Computed values

Nb5V (Cmmm) by HSE06 hybrid DFT => lowest optical-branch frequency at the BZ center (negative for an imaginary mode) 103.0 cm-1
CaLaNO (R3m, rhombohedral) by mBJ => CBM effective mass 0.81 m0
MgPb2SnTe4 (P2/m) by HSE06 hybrid DFT => theoretical band gap 0.4 eV
ZrWAlC (P-3m1, trigonal) by r2SCAN meta-GGA (remark: doubtful) => λ 0.400